First-principles data

According to DFT (PBE), MoRu₁₁ (space group R32, no. 155) has a unit-cell parameter a of 4.728 Å, a c-axis lattice parameter of 25.86 Å, a mass density of 12.02 g/cm^3, a mean distance to the closest neighbouring atom of 2.653 Å, a shortest Ru–neighbor distance in the first coordination shell of 2.644 Å and a longest Ru–neighbour distance in the first coordination sphere of 2.735 Å.
According to DFT (PBE), ScAlO₃ (space group R32, no. 155) (+1.2% [0001] uniaxial strain) has a unit-cell parameter a of 5.094 Å, a c-axis lattice parameter of 13.89 Å, a mass density of 3.829 g/cm^3, a mean distance to the closest neighbouring atom of 1.979 Å, a shortest Sc–neighbor distance in the first coordination shell of 2.029 Å and a longest Sc–neighbour distance in the first coordination sphere of 2.217 Å. Experiment gives unstrained ScAlO3 (perovskite, Pnma) a density of 4.28 g/cm³.
According to DFT (PBEsol), HfZr2TiO8 (space group Pmm2) has a unit-cell parameter a of 3.543 Å, a unit-cell edge length b of 4.989 Å, a c-axis lattice parameter of 7.029 Å, a mass density of 7.173 g/cm^3 and a mean distance to the closest neighbouring atom of 2.129 Å.
At the DFT (PBEsol) level, beta-pyrochlore CsOs₂O₆ shows a unit-cell parameter a of 10.17 Å, a mass density of 7.688 g/cm^3 and a mean distance to the closest neighbouring atom of 2.052 Å. Experimentally, it has a = 10.149 Å (β-pyrochlore).
At the r2SCAN meta-GGA level, Hf₂VPtSi₄ (space group Pm, no. 6) shows a unit-cell parameter a of 5.084 Å, a unit-cell edge length b of 3.602 Å, a c-axis lattice parameter of 6.976 Å, a mass density of 9.318 g/cm^3, a mean distance to the closest neighbouring atom of 2.488 Å and a conventional unit cell angle β of 93.65 °.
At the DFT (PBE) level, RbRu2Ge2 (space group Fddd) shows a unit-cell parameter a of 6.778 Å, a unit-cell edge length b of 10.63 Å, a c-axis lattice parameter of 12.37 Å, a mass density of 6.454 g/cm^3, a mean distance to the closest neighbouring atom of 2.615 Å and a shortest Ru–neighbor distance in the first coordination shell of 2.416 Å.
According to DFT (PBEsol), WSiC₂ (space group P3m1, no. 156) has a unit-cell parameter a of 3.098 Å, a c-axis lattice parameter of 22.03 Å, a mass density of 8.559 g/cm^3, a mean distance to the closest neighbouring atom of 1.940 Å, a shortest Si–neighbor distance in the first coordination shell of 1.888 Å and a longest Si–neighbour distance in the first coordination sphere of 1.911 Å.
According to r2SCAN meta-GGA, Al2NP (space group P3m1) (+2% biaxial strain in the (0001) plane) has a unit-cell parameter a of 3.532 Å, a c-axis lattice parameter of 5.699 Å, a mass density of 2.668 g/cm^3, a mean distance to the closest neighbouring atom of 2.034 Å, a shortest N–neighbor distance in the first coordination shell of 1.891 Å and a longest N–neighbour distance in the first coordination sphere of 2.093 Å.
At the PBE+D3(BJ) level, 1T-TiTe₂ (space group P3̄m1, no. 164) shows a unit-cell parameter a of 3.695 Å, a c-axis lattice parameter of 6.374 Å, a mass density of 6.677 g/cm^3 and a mean distance to the closest neighbouring atom of 2.748 Å. In the lab, it shows a = 3.773 Å and a density of 6.26 g/cm³ (CdI2 type, X-ray diffraction).
At the DFT (PBEsol) level, La2Mn3Ir3Ge4 (space group P2/m) shows a unit-cell parameter a of 5.464 Å, a unit-cell edge length b of 7.674 Å, a c-axis lattice parameter of 5.492 Å, a mass density of 10.78 g/cm^3, a mean distance to the closest neighbouring atom of 2.590 Å and a conventional unit cell angle β of 118.8 °.
According to DFT (PBEsol), Sc2Hf5ZrN2 (space group Amm2) (-1.5% biaxial strain in the (100) plane) has a unit-cell parameter a of 9.607 Å, a unit-cell edge length b of 3.117 Å, a c-axis lattice parameter of 11.80 Å, a mass density of 10.35 g/cm^3, a mean distance to the closest neighbouring atom of 2.346 Å and a shortest Hf–neighbor distance in the first coordination shell of 2.148 Å.
According to DFT (PBEsol), ordered CdS₀.₅Se₀.₅ (space group P4̄m2, no. 115) has a unit-cell parameter a of 4.204 Å, a c-axis lattice parameter of 5.943 Å, a mass density of 5.311 g/cm^3 and a mean distance to the closest neighbouring atom of 2.554 Å.
According to DFT (PBE), VFe₂Rh (space group R3̄m, no. 166) has a unit-cell parameter a of 5.194 Å and a c-axis lattice parameter of 18.66 Å.
According to DFT (PBEsol), tetrataenite (NiFe) (-0.8% [001] uniaxial strain) has a unit-cell parameter a of 2.474 Å, a c-axis lattice parameter of 3.505 Å, a mass density of 8.863 g/cm^3, a mean distance to the closest neighbouring atom of 2.474 Å, a shortest Fe–neighbor distance in the first coordination shell of 2.474 Å and a longest Fe–neighbour distance in the first coordination sphere of 2.476 Å. In experiments on unstrained NiFe (tetrataenite, P4/mmm), a = 2.533, c = 3.582 Å (X-ray diffraction) and the density is 8.28 g/cm³.
At the DFT (PBE) level, Co2NiIn (space group I4/mmm) shows a unit-cell parameter a of 3.703 Å, a c-axis lattice parameter of 7.693 Å, a mass density of 9.175 g/cm^3, a mean distance to the closest neighbouring atom of 2.618 Å, a shortest Ni–neighbor distance in the first coordination shell of 2.618 Å and a longest Ni–neighbour distance in the first coordination sphere of 2.670 Å.
At the DFT (PBEsol) level, ordered Sn₀.₅Ge₀.₂₅Si₀.₂₅ (space group Pmm2, no. 25) (biaxial ε∥ = -0.75%, (001) plane) shows a unit-cell parameter a of 4.198 Å, a unit-cell edge length b of 4.254 Å, a c-axis lattice parameter of 6.127 Å, a mass density of 5.132 g/cm^3, a mean distance to the closest neighbouring atom of 2.542 Å and a shortest Si–neighbor distance in the first coordination shell of 2.475 Å.